First-principles data

Compound & Space group & Method & Result \\
\hline
tetragonal Ag$_2$GeMgTe$_4$ & I-42m & r2SCAN+rVV10 & √⟨u²⟩ per Cartesian component for Ag at 0 K 0.055 Å; √⟨u²⟩ per Cartesian component for Mg at 0 K 0.066 Å; √⟨u²⟩ per Cartesian component for Ge at 0 K 0.045 Å; √⟨u²⟩ per Cartesian component for Te at 0 K 0.044 Å \\
tetragonal GeLi$_2$S$_4$Sr & I-42m & r2SCAN meta-GGA & √⟨u²⟩ per Cartesian component for Li at 0 K 0.095 Å; √⟨u²⟩ per Cartesian component for Sr at 0 K 0.046 Å; √⟨u²⟩ per Cartesian component for Ge at 0 K 0.041 Å; √⟨u²⟩ per Cartesian component for S at 0 K 0.055 Å \\
orthorhombic Ca$_2$GeO$_4$ & Fddd & r2SCAN meta-GGA & √⟨u²⟩ per Cartesian component for Ca at 0 K 0.047 Å; √⟨u²⟩ per Cartesian component for Ge at 0 K 0.036 Å; √⟨u²⟩ per Cartesian component for O at 0 K 0.059 Å \\
FeSO3 & R-3 & r2SCAN+U & √⟨u²⟩ per Cartesian component for Fe at 0 K 0.046 Å; √⟨u²⟩ per Cartesian component for S at 0 K 0.045 Å; √⟨u²⟩ per Cartesian component for O at 0 K 0.061 Å \\